First-principles data

Q: What does r²SCAN+rVV10 give for CdNpBr$_{6}$ [C2/m]?
A: The calculated minimum direct band gap is 1.56 eV and the bandgap calculated with spin–orbit coupling (SOC) is 1.48 eV.

Task: estimate the hybrid DFT (HSE06) result for KAgCoCl$_{5}$ [C2/c].
Answer: calculated minimum direct band gap 1.24 eV

Task: estimate the hybrid DFT (HSE06) result for LiAlSi [F-43m].
Answer: calculated minimum direct band gap 2.29 eV and bandgap calculated with spin–orbit coupling (SOC) 0.47 eV

Q: What does GW (G₀W₀@r²SCAN) give for chalcopyrite CdGeP2 [I-42d]?
A: The calculated minimum direct band gap is 1.65 eV, the Z$_{VBM}$ is 0.76, the Z(CBM) is 0.78, the bandgap calculated with spin–orbit coupling (SOC) is 1.64 eV and the calculated spin-orbit-corrected direct band-gap energy is 1.64 eV.
In the lab, it shows a band gap of 1.72 eV (chalcopyrite) and a band gap of 1.8 eV (chalcopyrite, 298 K).

Task: estimate the hybrid DFT (HSE06) result for CsNaFe$_{2}$Br$_{8}$ [P$\bar{1}$].
Answer: calculated minimum direct band gap 3.04 eV

Task: estimate the hybrid DFT (HSE06) result for Li$_{2}$AgRhCl$_{6}$ [R3].
Answer: calculated minimum direct band gap 3.00 eV and bandgap calculated with spin–orbit coupling (SOC) 2.92 eV

Q: What does hybrid DFT (HSE06) give for CaCu$_{2}$O$_{4}$ [I4$_{1}$/a]?
A: The calculated minimum direct band gap is 2.31 eV and the bandgap calculated with spin–orbit coupling (SOC) is 2.27 eV.

Task: estimate the DFT (r2SCAN) result for Ag$_{2}$Sc$_{2}$ZrS$_{6}$ [P$\bar{3}$1m].
Answer: calculated minimum direct band gap 1.48 eV

Q: What does hybrid DFT (HSE06) give for Ba$_{2}$Ru$_{3}$O$_{10}$ [C2/m]?
A: The calculated minimum direct band gap is 0.40 eV.

Q: What does hybrid DFT (HSE06) give for SrBiGaO5 [C2/c]?
A: The calculated minimum direct band gap is 2.60 eV, the bandgap calculated with spin–orbit coupling (SOC) is 2.55 eV and the calculated spin-orbit-corrected direct band-gap energy is 2.63 eV.

Task: estimate the hybrid DFT (HSE06) result for K$_{2}$Ba$_{3}$Br$_{8}$ [Cmmm].
Answer: calculated minimum direct band gap 5.16 eV and bandgap calculated with spin–orbit coupling (SOC) 5.12 eV

Task: estimate the hybrid DFT (HSE06) result for TlIn$_{2}$Br$_{2}$Cl [I4/mmm].
Answer: calculated minimum direct band gap 1.70 eV, bandgap calculated with spin–orbit coupling (SOC) 1.59 eV and calculated spin-orbit-corrected direct band-gap energy 1.59 eV